Computed values

Ga6Al2NP7 in #6 (biaxial ε∥ = +0.8%, (100) plane) was studied in DFT-PBE, where its V/N equals 20 A^3/atom.
1T-HfSe2 in #164 (-0.5% [11-20] uniaxial strain) was studied in PET-OMat-S+D3(BJ) (machine-learned potential), where its ΔE vs. the undeformed cell equals 0.198 meV per atom and its uniaxial stress (tension positive) equals -0.548 GPa.